Simulation summary

* Ti6Fe2CoIr3 [I4mm]: r2SCAN theoretical electronic band gap 0.00 eV
* B2 CoAl, Au dopant on an Al site, 1 in every 16 substituted: MS-PBEl DOS within ~0.4 eV of E$_{F}$ 0.396 states/eV per atom
* La$_{6}$CuSe$_{5}$ [C2/m, monoclinic]: PET-OMat-S (machine-learned potential) volume per atom 28.4 A^3/atom
* lenaite (AgFeS$_{2}$), neutral antisite S on the Ag sublattice, 40-atom host supercell: PBEsol net μ$_{spin}$ per cell 0.998 μ_B, maximum local spin moment 2.814 μ_B
* Ti2Co3Ga [P-3m1], (10-10) surface, 7.1 Å film: PBEsol magnetization M 0.00 μB/atom
* MgCu$_{2}$V$_{2}$O$_{8}$ [C2/m, monoclinic], Hf dopant on a vanadium site, 1 in every 4 substituted: PBEsol (remark: not the ground state) lattice constant a 10.15 angstrom, unit cell dimension b 5.718 angstrom, c-axis lattice parameter 6.310 angstrom, mean distance between the dopant and its 4 nearest neighbours 2.013 angstrom, relative change in volume per atom 2.629 %
* Mg$_{4}$YAu$_{5}$ [P4/mmm, tetragonal], Zn dopant on an Au site (site 1 of 3), 1 in every 20 substituted: r2SCAN DOS within ~0.4 eV of E$_{F}$ 0.345 states/eV per atom
* Ti$_{5}$CuSb$_{2}$ [C2/c, monoclinic], Fe dopant on a Cu site, 1 in every 4 substituted: r2SCAN lattice constant a 11.62 angstrom, unit cell dimension b 10.40 angstrom, c-axis lattice parameter 5.121 angstrom, mean distance between the dopant and its 10 nearest neighbours 2.593 angstrom, relative change in volume per atom -0.062 %